DFT results

Calculations on In diffusion along the coincidence interface of Cu(111) with Si-terminated 3C-SiC(111) (matched at 13:9 surface cells, rotated by 13.9°, SiC strained by -1.4% and -1.4%) with r2SCAN (remark: this method missed its lab check; an idealized interface) yield a migration barrier of the pair of substitutional In and a vacancy on Cu sites (along [-101]) of 0.85 eV and a migration barrier of the pair of substitutional In and a vacancy on Cu sites (along [1-21]) of 0.85 eV.